Ti2CTe (P63/mmc) / r²SCAN / principal component of the electric field gradient at the titanium site 1.86 ×10²¹ V/m² / electric field gradient asymmetry η at the titanium nucleus 0.00 / Ti quadrupolar coupling constant CQ (absolute value) 11.1 MHz / max. NQR freq. (Ti) 2.38 MHz / principal component of the electric field gradient at the carbon site 0.22 ×10²¹ V/m² / electric field gradient asymmetry η at the carbon nucleus 0.00
YCoAg (Cmcm) / r²SCAN / principal component of the electric field gradient at the yttrium site -2.31 ×10²¹ V/m² / electric field gradient asymmetry η at the yttrium nucleus 0.35 / principal component of the electric field gradient at the cobalt site -2.64 ×10²¹ V/m² / electric field gradient asymmetry η at the cobalt nucleus 1 / Co quadrupolar coupling constant CQ (absolute value) 26.8 MHz / max. NQR freq. (Co) 5.13 MHz
CaLaON (P4/mmm) / r²SCAN / principal component of the electric field gradient at the nitrogen site 2.32 ×10²¹ V/m² / electric field gradient asymmetry η at the nitrogen nucleus 0.00 / N quadrupolar coupling constant CQ (absolute value) 1.15 MHz / max. NQR freq. (N) 0.861 MHz
Nb₃C₂P (P6₃/mmc) / r²SCAN / principal component of the electric field gradient at the carbon site -0.03 ×10²¹ V/m² / principal component of the electric field gradient at the phosphorus site -1.36 ×10²¹ V/m² / electric field gradient asymmetry η at the phosphorus nucleus 0.00
VI₃ (C2/c) / r2SCAN+U+rVV10 / principal component of the electric field gradient at the vanadium site -6.92 ×10²¹ V/m² / electric field gradient asymmetry η at the vanadium nucleus 0.54 / V quadrupolar coupling constant CQ (absolute value) 8.70 MHz / max. NQR freq. (V) 1.81 MHz
Sr₃Mn₂WO₉ (P-3m1) / r2SCAN+U / principal component of the electric field gradient at the manganese site -0.43 ×10²¹ V/m² / electric field gradient asymmetry η at the manganese nucleus 0.00 / Mn quadrupolar coupling constant CQ (absolute value) 3.43 MHz / max. NQR freq. (Mn) 1.03 MHz / principal component of the electric field gradient at the tungsten site -0.33 ×10²¹ V/m² / electric field gradient asymmetry η at the tungsten nucleus 0.00
ErNiB₄ (Pbam) / r²SCAN / principal component of the electric field gradient at the nickel site 2.98 ×10²¹ V/m² / electric field gradient asymmetry η at the nickel nucleus 0.30 / Ni quadrupolar coupling constant CQ (absolute value) 11.7 MHz / max. NQR freq. (Ni) 5.92 MHz
Y₃S₂ (R-3m) / r²SCAN / principal component of the electric field gradient at the sulfur site 0.19 ×10²¹ V/m² / electric field gradient asymmetry η at the sulfur nucleus 0.00 / S quadrupolar coupling constant CQ (absolute value) 0.326 MHz / max. NQR freq. (S) 0.163 MHz